Simulation summary

Task: estimate the scalar-relativistic r2SCAN result for a single gas-phase pair of neutral S and Rh atoms (lowest state found, referenced to the free atoms) (remark: not checked against measurements).
Answer: interaction energy at a separation of 0.6 Å 751.8 eV, interaction energy at a separation of 0.7 Å 455.9 eV, interaction energy at a separation of 0.8 Å 279.9 eV, interaction energy at a separation of 0.9 Å 167.2 eV, interaction energy at a separation of 1 Å 99.16 eV and interaction energy at a separation of 1.1 Å 59.03 eV

Q: What does scalar-relativistic PBE0 give for a single gas-phase pair of neutral Ta and Tl atoms (lowest state found, referenced to the free atoms) (remark: not checked against measurements)?
A: The interaction energy at a separation of 1 Å is 332.3 eV and the interaction energy at a separation of 1.1 Å is 211.5 eV.

Task: estimate the scalar-relativistic PBE0 result for a single gas-phase pair of neutral Li and Na atoms (lowest state found, referenced to the free atoms) (remark: not checked against measurements).
Answer: interaction energy at a separation of 0.25 Å 533.4 eV, interaction energy at a separation of 0.3 Å 367.7 eV, interaction energy at a separation of 0.35 Å 269.6 eV, interaction energy at a separation of 0.4 Å 208.0 eV, interaction energy at a separation of 0.45 Å 164.3 eV and interaction energy at a separation of 0.5 Å 129.4 eV

Task: estimate the scalar-relativistic LDA result for a single gas-phase pair of neutral Ti and Os atoms (lowest state found, referenced to the free atoms) (remark: not checked against measurements; lacks spin-orbit coupling, which matters here).
Answer: interaction energy at a separation of 1.6 Å -5.526 eV and interaction energy at a separation of 1.8 Å -8.223 eV

Q: What does scalar-relativistic MP2 give for a single gas-phase pair of neutral Sc and Y atoms (lowest state found, referenced to the free atoms) (remark: not checked against measurements)?
A: The interaction energy at a separation of 0.4 Å is 2749.7 eV, the interaction energy at a separation of 0.45 Å is 1952.9 eV, the interaction energy at a separation of 0.5 Å is 1435.0 eV, the interaction energy at a separation of 0.6 Å is 835.3 eV, the interaction energy at a separation of 0.7 Å is 511.7 eV and the interaction energy at a separation of 0.8 Å is 320.0 eV.

Q: What does scalar-relativistic PBE0 give for a single gas-phase pair of neutral He and Ba atoms (lowest state found, referenced to the free atoms) (remark: not checked against measurements)?
A: The interaction energy at a separation of 0.35 Å is 672.0 eV, the interaction energy at a separation of 0.4 Å is 488.2 eV, the interaction energy at a separation of 0.45 Å is 366.6 eV, the interaction energy at a separation of 0.5 Å is 281.6 eV, the interaction energy at a separation of 0.6 Å is 172.2 eV and the interaction energy at a separation of 0.7 Å is 108.2 eV.

Task: estimate the scalar-relativistic Hartree-Fock result for a single gas-phase pair of neutral Sc and Sb atoms (lowest state found, referenced to the free atoms) (remark: not checked against measurements).
Answer: interaction energy at a separation of 1.2 Å 83.45 eV, interaction energy at a separation of 1.3 Å 57.48 eV, interaction energy at a separation of 1.4 Å 39.77 eV, interaction energy at a separation of 1.5 Å 27.93 eV, interaction energy at a separation of 1.6 Å 19.66 eV and interaction energy at a separation of 1.8 Å 9.605 eV

Task: estimate the scalar-relativistic r2SCAN result for a single gas-phase pair of neutral Be and N atoms (lowest state found, referenced to the free atoms) (remark: not checked against measurements).
Answer: interaction energy at a separation of 0.05 Å 5946.5 eV, interaction energy at a separation of 0.07 Å 3828.7 eV, interaction energy at a separation of 0.1 Å 2327.2 eV, interaction energy at a separation of 0.125 Å 1665.1 eV, interaction energy at a separation of 0.15 Å 1241.5 eV and interaction energy at a separation of 0.2 Å 741.2 eV

Task: estimate the scalar-relativistic MP2 result for a single gas-phase pair of neutral V and Os atoms (lowest state found, referenced to the free atoms) (remark: not checked against measurements).
Answer: interaction energy at a separation of 0.8 Å 374.6 eV and interaction energy at a separation of 0.9 Å 213.1 eV

Q: What does scalar-relativistic PBE0 give for a single gas-phase pair of neutral As and Pt atoms (lowest state found, referenced to the free atoms) (remark: not checked against measurements; lacks spin-orbit coupling, which matters here)?
A: The interaction energy at a separation of 1.8 Å is -0.421 eV and the interaction energy at a separation of 2 Å is -2.937 eV.

Q: What does scalar-relativistic MP2 give for a single gas-phase pair of neutral Kr and Ba atoms (lowest state found, referenced to the free atoms) (remark: not checked against measurements)?
A: The interaction energy at a separation of 1.5 Å is 50.11 eV, the interaction energy at a separation of 1.6 Å is 36.09 eV, the interaction energy at a separation of 1.8 Å is 19.05 eV, the interaction energy at a separation of 2 Å is 10.12 eV, the interaction energy at a separation of 2.2 Å is 5.351 eV and the interaction energy at a separation of 2.4 Å is 2.809 eV.

Q: What does scalar-relativistic Hartree-Fock give for a single gas-phase pair of neutral Ba and Pt atoms (lowest state found, referenced to the free atoms) (remark: not checked against measurements; lacks spin-orbit coupling, which matters here)?
A: The interaction energy at a separation of 1.2 Å is 138.5 eV, the interaction energy at a separation of 1.3 Å is 87.84 eV, the interaction energy at a separation of 1.4 Å is 55.73 eV, the interaction energy at a separation of 1.5 Å is 35.14 eV, the interaction energy at a separation of 1.6 Å is 21.86 eV and the interaction energy at a separation of 1.8 Å is 7.715 eV.

Q: What does scalar-relativistic MP2 give for a single gas-phase pair of neutral Li and Tl atoms (lowest state found, referenced to the free atoms) (remark: not checked against measurements; lacks spin-orbit coupling, which matters here)?
A: The interaction energy at a separation of 0.7 Å is 152.9 eV, the interaction energy at a separation of 0.8 Å is 97.69 eV, the interaction energy at a separation of 0.9 Å is 63.13 eV, the interaction energy at a separation of 1 Å is 41.40 eV, the interaction energy at a separation of 1.1 Å is 27.65 eV and the interaction energy at a separation of 1.2 Å is 18.78 eV.

Q: What does scalar-relativistic CCSD(T) give for an isolated pair of neutral F and As atoms (lowest electronic state found, relative to the separate atoms) (remark: not checked against measurements)?
A: The interaction energy at a separation of 1.1 Å is 19.27 eV, the interaction energy at a separation of 1.2 Å is 8.542 eV, the interaction energy at a separation of 1.3 Å is 2.418 eV, the interaction energy at a separation of 1.4 Å is -1.003 eV and the interaction energy at a separation of 1.5 Å is -2.829 eV.

Task: estimate the scalar-relativistic LDA result for a single gas-phase pair of neutral Mg and Ca atoms (lowest state found, referenced to the free atoms) (remark: not checked against measurements).
Answer: interaction energy at a separation of 1.5 Å 12.26 eV, interaction energy at a separation of 1.6 Å 9.187 eV, interaction energy at a separation of 1.8 Å 5.603 eV, interaction energy at a separation of 2 Å 3.699 eV, interaction energy at a separation of 2.2 Å 2.396 eV and interaction energy at a separation of 2.4 Å 1.497 eV

Q: What does scalar-relativistic CCSD(T) give for a single gas-phase pair of neutral S and Rb atoms (lowest state found, referenced to the free atoms) (remark: not checked against measurements)?
A: The interaction energy at a separation of 1.8 Å is 4.763 eV, the interaction energy at a separation of 2 Å is 1.160 eV, the interaction energy at a separation of 2.2 Å is -0.791 eV and the interaction energy at a separation of 2.4 Å is -1.776 eV.

Q: What does scalar-relativistic Hartree-Fock give for a single gas-phase pair of neutral K and Fe atoms (lowest state found, referenced to the free atoms) (remark: not checked against measurements)?
A: The interaction energy at a separation of 1.8 Å is 6.527 eV, the interaction energy at a separation of 2 Å is 4.474 eV, the interaction energy at a separation of 2.2 Å is 2.957 eV and the interaction energy at a separation of 2.4 Å is 2.000 eV.

Q: What does scalar-relativistic MP2 give for a single gas-phase pair of neutral Sr and Pd atoms (lowest state found, referenced to the free atoms) (remark: not checked against measurements)?
A: The interaction energy at a separation of 1.1 Å is 118.0 eV, the interaction energy at a separation of 1.2 Å is 73.38 eV, the interaction energy at a separation of 1.3 Å is 45.59 eV, the interaction energy at a separation of 1.4 Å is 27.89 eV, the interaction energy at a separation of 1.5 Å is 16.54 eV and the interaction energy at a separation of 1.6 Å is 9.283 eV.

Task: estimate the scalar-relativistic PBE0 result for a single gas-phase pair of neutral Ni and Hf atoms (lowest state found, referenced to the free atoms) (remark: not checked against measurements).
Answer: interaction energy at a separation of 0.3 Å 10952.8 eV, interaction energy at a separation of 0.35 Å 7223.6 eV, interaction energy at a separation of 0.4 Å 4856.6 eV, interaction energy at a separation of 0.45 Å 3370.6 eV, interaction energy at a separation of 0.5 Å 2406.1 eV and interaction energy at a separation of 0.6 Å 1286.8 eV

Task: estimate the scalar-relativistic ωB97M-V result for an isolated pair of neutral Zn and Sn atoms (lowest electronic state found, relative to the separate atoms) (remark: not checked against measurements).
Answer: interaction energy at a separation of 0.7 Å 697.0 eV, interaction energy at a separation of 0.8 Å 429.9 eV, interaction energy at a separation of 0.9 Å 271.9 eV, interaction energy at a separation of 1 Å 170.1 eV, interaction energy at a separation of 1.1 Å 106.2 eV and interaction energy at a separation of 1.2 Å 67.25 eV

Q: What does scalar-relativistic CCSD(T) give for an isolated pair of neutral Ti and Bi atoms (lowest electronic state found, relative to the separate atoms) (remark: not checked against measurements)?
A: The interaction energy at a separation of 1 Å is 201.4 eV.

Q: What does scalar-relativistic Hartree-Fock give for an isolated pair of neutral Lu and Pt atoms (lowest electronic state found, relative to the separate atoms) (remark: not checked against measurements)?
A: The interaction energy at a separation of 0.45 Å is 7342.1 eV, the interaction energy at a separation of 0.5 Å is 5159.2 eV, the interaction energy at a separation of 0.6 Å is 2606.9 eV, the interaction energy at a separation of 0.7 Å is 1411.2 eV, the interaction energy at a separation of 0.8 Å is 799.8 eV and the interaction energy at a separation of 0.9 Å is 466.0 eV.

Task: estimate the scalar-relativistic LDA result for a single gas-phase pair of neutral Na and Ge atoms (lowest state found, referenced to the free atoms) (remark: not checked against measurements).
Answer: interaction energy at a separation of 1.6 Å 5.007 eV, interaction energy at a separation of 1.8 Å 1.786 eV, interaction energy at a separation of 2 Å -0.003 eV, interaction energy at a separation of 2.2 Å -0.944 eV and interaction energy at a separation of 2.4 Å -1.384 eV

Task: estimate the scalar-relativistic CCSD(T) result for a single gas-phase pair of neutral Br and Zr atoms (lowest state found, referenced to the free atoms) (remark: not checked against measurements).
Answer: interaction energy at a separation of 0.4 Å 4128.6 eV, interaction energy at a separation of 0.45 Å 2992.9 eV, interaction energy at a separation of 0.5 Å 2203.2 eV, interaction energy at a separation of 0.6 Å 1171.9 eV, interaction energy at a separation of 0.7 Å 678.3 eV and interaction energy at a separation of 0.8 Å 422.3 eV